Calculations on the aqueous conversion of [TaF3(OH)2(H2O)] (octahedral, singlet) to [TaOF3(H2O)2] (octahedral, singlet) (balanced by liquid water) with ωB97M-V/SMD//B3LYP-D4 with no outer waters (remark: not checked against measurements) yield a Gibbs energy change under standard-state conditions at 25 °C of 3.4 kJ mol⁻¹.
With r2SCAN+rVV10, we obtain for W_6 supported on α-cristobalite SiO₂(101) with Si-CH₃ groups at a coverage of 4.9 nm⁻² (remark: this method missed its lab check; reactions weren't searched for, so a lower one may exist) a relative energy of the surface-bond-cleaving geometry versus the lowest-lying intact geometry of -1.16 eV.
With r2SCAN, we obtain for Hᵢ-V_Hf in monoclinic HfO₂ (No. 14) (charge -3, atom: O with 3 Hf at 2.03 to 2.15 Å, 2.4 Å from the defect) an O Bader charge q (ground state) of -1.30 e and a change in O Bader charge relative to the perfect crystal of 0.05 e.
Calculations on intermetallic SrPdIn₂ (No. 63) (r2SCAN structure, axes a < c < b) with PBEsol yield a specific Sharvin conductance, (111) plane of 0.421 ×10¹⁵ S/m².
With transition-state theory on r2SCAN+rVV10, we obtain for the reaction Hf(NMe2)4 → C8H23HfN4* + H* (by C-H scission; Hf(NMe2)4 = tetrakis(dimethylamido)hafnium) at a full inhibitor layer of aniline (bound by aniline → C6H6N* + ½ H2; 2.0 per nm²), less one molecule per cell, on bare W(110) (1.48 nm² cell, gas at 10 Pa) (remark: not checked against measurements; an unconfirmed saddle; with estimated vibrations) a log10 of the site-normalized net reaction rate in s⁻¹ at 150 °C, with competing channels neglected of 4.1, a log10 of the site-normalized net reaction rate in s⁻¹ at 250 °C, with competing channels neglected of 4.1 and a log10 of the site-normalized net reaction rate in s⁻¹ at 350 °C, with competing channels neglected of 4.0.
With PBEsol, we obtain for Cu_3 cluster on uncovered β-Si₃N₄(0001) (lowest form found, unreacted with the surface) (remark: the same calculation in r2SCAN+rVV10 missed its lab check; the surface is metastable, as it has a lower form) a cluster binding energy per atom vs. separated adatoms on the surface (positive = bound) of 0.09 eV, an E_detach (one atom to an isolated adatom) of 0.05 eV, a per-atom energy with the bulk metal as zero of 0.38 eV and an Eb/n relative to isolated gas-phase atoms (positive = bound) of 3.70 eV.
Calculations on Bi on Ti's site in rutile TiO2 (P42/mnm) (with the pure elements as reservoirs) with rev-vdW-DF2 with HSE06 band edges (remark: not checked against measurements) yield a defect formation energy at mid-gap of 7.38 eV and a stable charge state q at midgap EF of -1 e.
With ωB97M-V/SMD//B3LYP-D4, we obtain for the aqueous cleavage of the Si-H bond of Si(SiH3)2(OH)-H (a cluster model of silicon) by water (3 further explicit waters, in pure water, associative path) (remark: this method missed its lab check; in ωB97M-V/SMD it lies below a neighboring minimum, so is no barrier from that side) a G(TS1) − ΣG(isolated reactants) at 25 °C (Si–O bond formation and 2 H transfers) of 91.0 kJ mol⁻¹.
Calculations on the reaction O-H* + O-InMe2* → (O)2InMe* + CH4 (later ligand exchange; following O-H* + InMe3 → O-InMe2* + CH4; the grafted In is bonded to one O and one OH of the surface) on rutile SnO₂(110), hydroxylated with 4.7 terminal OH/nm² and 4.7 bridging OH/nm² (1.29 nm² cell) with HSE06-D3(BJ)//r2SCAN+rVV10 (remark: r2SCAN+rVV10 missed its lab check on barriers; sensitive to the slab's thickness) yield a forward activation energy of 1.28 eV and an Ea,rev (from adsorbed products) of 1.70 eV.
With PBEsol ΔSCF on r2SCAN+rVV10 geometries, we obtain for a C atom (bonded to 3 H and C; one of 2 alike) of intact adsorbed 3-hexyne on (2×2)-O_hcp/Ru(0001) at θ_O = 0.25 (coverage 0.99 per nm²) (remark: not checked against measurements) a core-level C 1s binding-energy shift (relative to C bonded to 3 H and C in gaseous hexyne, after adding the adsorbate-free surface's work function) of -0.99 eV.
With r2SCAN, we obtain for B_In at the (110) APB in indium arsenide (InAs) (No. 216) (after sliding sideways from the ideal structure, charge 0) (remark: not checked against measurements; the reference site may not be converged) a ΔE_seg (site adjacent to the fault plane, nearest position, negative = segregation favored) of -0.309 eV.
With PBEsol, we obtain for P solute substituting for Al at the 60° dislocation with Burgers vector 1/2⟨110⟩ in Al (No. 225) (Burgers vector 1/2⟨110⟩, line along ⟨110⟩, glide plane (111), one defect per 8.5 Å of line) (remark: the same calculation in r2SCAN missed its lab check) a defect–dislocation interaction energy, with attraction counted as positive of 0.27 eV.
With ωB97M(2)//PBE0-D3(BJ), we obtain for the gas-phase reaction LaCp2(NiPr2) → LaCp2 + NiPr2 (remark: not checked against measurements) an enthalpy of bond dissociation at 298 K of 354.0 kJ mol⁻¹.
Calculations on an O atom (bonded to 3 Ga; 2.65 Å from the defect) at an O vacancy (charge +2; the missing O was bonded to 3 Ga; nearest metals Ga at 2.1 Å, Ga at 2.6 Å, Ga at 2.7 Å, Ga at 3.1 Å and Ga at 3.4 Å) in amorphous ternary oxide containing indium and gallium in a mole ratio of 1 to 5 with LAK on r2SCAN geometries (remark: such values missed their lab check; a learned potential made the glass; includes a lasting rearrangement of the glass) yield a ¹⁷O NMR quadrupolar coupling parameter C_Q of 4.41 MHz.
Calculations on Co-doped Σ5 (001) twist grain boundary in fcc Cu (one solute atom per 0.64 nm²) with RPBE (remark: only its sign in r2SCAN was checked against measurements) yield a free-surface minus interface segregation energy per solute atom (Rice-Wang, negative = embrittling), with the most stable site on either fracture surface of -0.09 eV.
With r2SCAN, we obtain for Mo (Im-3m) (in shear on (110) along [001], other stresses relaxed) (remark: not checked against measurements) an engineering shear strain γm corresponding to the stress maximum of 31.5 %.